Simulation summary

Sc2VAl3 intermetallic (R-3m, #166)
functional: r²SCAN
electrons per atom (filled shells, Sc 3d): 1.8
band centre from the Fermi level (filled shells, Sc 3d): -1.42 eV
electrons per atom (filled shells, V 3d): 3.9
band centre from the Fermi level (filled shells, V 3d): -1.23 eV
electrons per atom (filled shells, Al 3p): 2.5
band centre from the Fermi level (filled shells, Al 3p): -2.83 eV

strontium gallium osmium oxide (SrGaOsO6) (P312, #149)
functional: r²SCAN
electrons per atom (filled shells, O 2p): 4.9
band centre from the valence band top (filled shells, O 2p): -3.68 eV

strontium vanadium bromide (Sr3VBr8) (C222, #21)
functional: r2SCAN+U+rVV10
electrons per atom (filled shells, V 3d): 3.6
band centre from the valence band top (filled shells, V 3d): -0.69 eV
electrons per atom (filled shells, Br 4p): 5.7
band centre from the valence band top (filled shells, Br 4p): -2.60 eV

B19 WIr
functional: r²SCAN
electrons per atom (filled shells, W 5d): 4.9
band centre from the Fermi level (filled shells, W 5d): -3.00 eV
electrons per atom (filled shells, Ir 5d): 7.8
band centre from the Fermi level (filled shells, Ir 5d): -3.61 eV

cobalt aluminum boride (Co10AlB3) (Fm-3m, #225)
functional: r²SCAN
electrons per atom (filled shells, Co 3d): 7.8
band centre from the Fermi level (filled shells, Co 3d): -2.62 eV
electrons per atom (filled shells, Al 3p): 2.6
band centre from the Fermi level (filled shells, Al 3p): -4.03 eV
electrons per atom (filled shells, B 2p): 2.9
band centre from the Fermi level (filled shells, B 2p): -4.66 eV

C8H10CuN6S2 (P-1, #2)
functional: r2SCAN+rVV10
electrons per atom (filled shells, H 1s): 0.6
band centre from the valence band top (filled shells, H 1s): -6.16 eV
electrons per atom (filled shells, S 3p): 4.3
band centre from the valence band top (filled shells, S 3p): -1.95 eV

C7H6S4 (P21/c)
functional: r2SCAN+rVV10
electrons per atom (filled shells, C 2p): 3.1
electrons per atom (filled shells, H 1s): 0.7
band centre from the valence band top (filled shells, H 1s): -5.50 eV
electrons per atom (filled shells, S 3p): 3.9
band centre from the valence band top (filled shells, S 3p): -3.74 eV

Ba2ZnGa2 (Immm)
functional: r²SCAN
electrons per atom (filled shells, Ga 4p): 3.1
band centre from the Fermi level (filled shells, Ga 4p): -1.74 eV

ordered TiIn0.2Ga0.8 (P4/mmm, #123)
functional: r²SCAN
electrons per atom (filled shells, Ga 4s): 1.1
band centre from the Fermi level (filled shells, Ga 4s): -6.99 eV
electrons per atom (filled shells, Ga 4p): 2.4
band centre from the Fermi level (filled shells, Ga 4p): -3.22 eV

Mg5AgGa4 intermetallic (P4/mmm, #123)
functional: r²SCAN
electrons per atom (filled shells, Ag 4d): 9.9
band centre from the Fermi level (filled shells, Ag 4d): -5.54 eV
electrons per atom (filled shells, Ga 4s): 1.6
band centre from the Fermi level (filled shells, Ga 4s): -5.96 eV
electrons per atom (filled shells, Ga 4p): 2.8
band centre from the Fermi level (filled shells, Ga 4p): -3.04 eV

manganese aluminum phosphide (MnAlP) (Pnma, #62)
functional: r²SCAN
electrons per atom (filled shells, Mn 3d): 6.0
band centre from the Fermi level (filled shells, Mn 3d): -2.56 eV
electrons per atom (filled shells, Al 3p): 2.1
electrons per atom (filled shells, P 3p): 3.7
band centre from the Fermi level (filled shells, P 3p): -5.34 eV

yttrium osmium silicide (YOs2Si2) (I4/mmm, #139)
functional: r²SCAN
electrons per atom (filled shells, Y 4d): 2.0
band centre from the Fermi level (filled shells, Y 4d): -2.85 eV
electrons per atom (filled shells, Os 5d): 7.3
band centre from the Fermi level (filled shells, Os 5d): -2.68 eV
electrons per atom (filled shells, Si 3p): 2.8
band centre from the Fermi level (filled shells, Si 3p): -4.00 eV

manganese arsenide (Mn3As) (Cmcm, #63)
functional: r²SCAN
electrons per atom (filled shells, Mn 3d): 5.6
band centre from the Fermi level (filled shells, Mn 3d): -3.27 eV
electrons per atom (filled shells, As 4s): 1.7
band centre from the Fermi level (filled shells, As 4s): -12.19 eV
electrons per atom (filled shells, As 4p): 4.3
band centre from the Fermi level (filled shells, As 4p): -4.32 eV

Zr2Ti4Co3C3 (C2/c)
functional: r²SCAN
electrons per atom (filled shells, C 2p): 3.3
band centre from the Fermi level (filled shells, C 2p): -3.41 eV

Y3GaSn2 intermetallic (Pnma, #62)
functional: r²SCAN
electrons per atom (filled shells, Sn 5s): 1.3
band centre from the Fermi level (filled shells, Sn 5s): -7.71 eV
electrons per atom (filled shells, Sn 5p): 3.0
band centre from the Fermi level (filled shells, Sn 5p): -2.44 eV

silver nickel fluoride (Ag3NiF6) (P21/c, #14)
functional: r2SCAN+U
electrons per atom (filled shells, Ag 4d): 9.7
band centre from the valence band top (filled shells, Ag 4d): -1.31 eV
electrons per atom (filled shells, Ni 3d): 8.1
band centre from the valence band top (filled shells, Ni 3d): -2.54 eV
electrons per atom (filled shells, F 2p): 5.7
band centre from the valence band top (filled shells, F 2p): -3.89 eV

ZnIn2Ga2 (R-3m)
functional: r²SCAN
electrons per atom (filled shells, Ga 4s): 1.5
band centre from the Fermi level (filled shells, Ga 4s): -5.39 eV
electrons per atom (filled shells, Ga 4p): 2.1
band centre from the Fermi level (filled shells, Ga 4p): -3.72 eV

BaCaPt2Ga4 intermetallic (Amm2, #38)
functional: r²SCAN
electrons per atom (filled shells, Ga 4p): 2.4
band centre from the Fermi level (filled shells, Ga 4p): -3.08 eV

Gd2Ge2O7 (P1, #1)
functional: r²SCAN
electrons per atom (filled shells, Gd 5d): 1.1
band centre from the valence band top (filled shells, Gd 5d): -2.74 eV
electrons per atom (filled shells, Gd 4f): 7.1
band centre from the valence band top (filled shells, Gd 4f): -2.35 eV
electrons per atom (filled shells, Ge 4s): 0.5
band centre from the valence band top (filled shells, Ge 4s): -6.88 eV

C13H15CuN3O6S (P-1, #2)
functional: r2SCAN+rVV10
electrons per atom (filled shells, C 2p): 2.6
band centre from the valence band top (filled shells, C 2p): -5.44 eV
electrons per atom (filled shells, O 2p): 4.9
band centre from the valence band top (filled shells, O 2p): -3.57 eV
electrons per atom (filled shells, S 3p): 1.3
band centre from the valence band top (filled shells, S 3p): -6.50 eV

SrZrNbIr2 intermetallic (I-4m2, #119)
functional: r²SCAN
electrons per atom (filled shells, Zr 4d): 3.1
band centre from the Fermi level (filled shells, Zr 4d): -2.51 eV
electrons per atom (filled shells, Nb 4d): 4.3
band centre from the Fermi level (filled shells, Nb 4d): -2.30 eV
electrons per atom (filled shells, Ir 5d): 8.0
band centre from the Fermi level (filled shells, Ir 5d): -3.14 eV

Co8RuSe8 (Fm-3m)
functional: r²SCAN
electrons per atom (filled shells, Co 3d): 7.9
band centre from the Fermi level (filled shells, Co 3d): -2.08 eV
electrons per atom (filled shells, Ru 4d): 7.3
band centre from the Fermi level (filled shells, Ru 4d): -2.52 eV
electrons per atom (filled shells, Se 4p): 4.4
band centre from the Fermi level (filled shells, Se 4p): -4.82 eV

sodium calcium dysprosium fluoride (NaCaDyF6) (P3, #143)
functional: r²SCAN
electrons per atom (filled shells, Dy 5d): 1.0
band centre from the valence band top (filled shells, Dy 5d): -2.14 eV
electrons per atom (filled shells, F 2p): 5.7
band centre from the valence band top (filled shells, F 2p): -1.17 eV

Rh4Pd intermetallic (Immm, #71)
functional: r²SCAN
electrons per atom (filled shells, Rh 4d): 8.1
band centre from the Fermi level (filled shells, Rh 4d): -2.99 eV
electrons per atom (filled shells, Pd 4d): 9.2
band centre from the Fermi level (filled shells, Pd 4d): -3.40 eV